Crystal & Symmetry & Case & Functional & Remark & Result \\
\hline
zinc-blende InP & F-43m & C on In's site & r2SCAN+rVV10 & - & no. of unpaired electrons for defect charge +1 0.0; no. of unpaired electrons for defect charge 0 1; no. of unpaired electrons for defect charge -1 0.0; local magnetic moment on the C atom in charge state 0, within its PAW sphere 0.33 μ_B \\
4H-SiC & - & boron-on-carbon substitution, at the 2a Wyckoff position with 4 Si nearest neighbours, average distance 1.89 Å & DFT-r2SCAN & - & no. of unpaired electrons for defect charge 0 1; no. of unpaired electrons for defect charge -1 0.0; local magnetic moment on the B atom in charge state 0, within its PAW sphere 0.16 μ_B \\
ordered In$_{0.75}$Al$_{0.25}$As & P-43m & tin-on-arsenic substitution, ordered phase of the alloy & r2SCAN+rVV10 & the spin is unsure & no. of unpaired electrons for defect charge 0 1; no. of unpaired electrons for defect charge -1 0.0 \\
wurtzite AlN & P63mc & Sb on Al's site & DFT-r2SCAN & - & no. of unpaired electrons for defect charge +2 0.0; no. of unpaired electrons for defect charge +1 1; no. of unpaired electrons for defect charge 0 0.0; no. of unpaired electrons for defect charge -1 1; no. of unpaired electrons for defect charge -2 0.0; local magnetic moment on the Sb atom in charge state +1, within its PAW sphere 0.15 μ_B \\
ordered Ga$_{0.125}$Al$_{0.875}$N & Cm & magnesium interstitial, ordered phase of the alloy & DFT-r2SCAN & the spin is unsure; a lower state may be missing & no. of unpaired electrons for defect charge +2 0.0; no. of unpaired electrons for defect charge +1 1; no. of unpaired electrons for defect charge 0 0.0 \\
alpha-Al$_2$O$_3$ & - & silver interstitial & DFT-r2SCAN & the spin is unsure; a lower state may be missing & no. of unpaired electrons for defect charge -1 0.0 \\
corundum-type Ga$_2$O$_3$ & - & nickel-on-gallium substitution & DFT-r2SCAN & - & no. of unpaired electrons for defect charge +1 0.0; no. of unpaired electrons for defect charge 0 1; no. of unpaired electrons for defect charge -1 2; local magnetic moment on the Ni atom in charge state 0, within its PAW sphere 0.89 μ_B; local magnetic moment on the Ni atom in charge state -1, within its PAW sphere 1.66 μ_B \\
anatase TiO2 & I41/amd & interstitial Mo & DFT-r2SCAN & the spin is unsure; a lower state may be missing & no. of unpaired electrons for defect charge +6 0.0; no. of unpaired electrons for defect charge +5 1; no. of unpaired electrons for defect charge +3 1; local magnetic moment on the Mo atom in charge state +5, within its PAW sphere 0.74 μ_B; local magnetic moment on the Mo atom in charge state +3, within its PAW sphere 0.74 μ_B \\